{"compound": "KLiBr3", "space_group": "R-3c", "method": "PBE+D4", "volume [Å³ per atom]": 28.0}